TASK predicts that P on Si's site with added H near the interface of nitrided SiO2 on the polar faces of 4H-SiC (nitrided SiO2/4H-SiC interface 1 (Si face, (0001)), 0.7 Å into the 4H-SiC) (remark: one site in one model; a metastable level in HSE06; its depth differs with its charge; the same calculation in HSE06 missed its lab check) has a (+2/+1) charge transition level above the VBM of 4H-SiC of 1.32 eV.